Ba3Si6O9N4 in P3, no. 143, gap: G0W0, wavelength: 365, pitch: 164, height: 292 by Meep, on r²SCAN with the gap of G0W0@r²SCAN => efficiency of one zone of a flat lens at a wavelength of 365 nm 31 %
InScTe3 in R3m, no. 160 by Meep, on r²SCAN with the gap of HSE06 => efficiency of one zone of a flat lens at a wavelength of 365 nm 12.1 %
GaIn3O6 in Ia-3, no. 206 by Meep, on r²SCAN with the gap of HSE06 => efficiency of one zone of a flat lens at a wavelength of 365 nm 66.3 %
La2Zr2O7 in C2/m by Meep, on r²SCAN with the gap of HSE06 => efficiency of one zone of a flat lens at a wavelength of 365 nm 47.3 %
La3SiN4F in Pnma, no. 62 by Meep, on r²SCAN with the gap of HSE06 => efficiency of one zone of a flat lens at a wavelength of 365 nm 76.2 %
BeAg2SiTe4 in I-4, no. 82 by Meep, on r²SCAN with the gap of HSE06 => efficiency of one zone of a flat lens at a wavelength of 365 nm 11.7 %